| Compound | Symmetry | System | Functional | Remark | Isotropic ⁹¹Zr hyperfine coupling a [MHz] |
|---|---|---|---|---|---|
| monoclinic ZrO2 | P21/c | Ge on Zr's site next to Si on Zr's site, charge +1, spin 1/2, about C1 symmetry, nucleus: Zr with 7 O at 2.04 to 2.27 Å, 2.25 Å from the atom with the most spin | PBEsol on HSE06 geometries | the isotropic part is numerically unsure by about 3 MHz; the isotropic part lacks core polarization | 5.34 |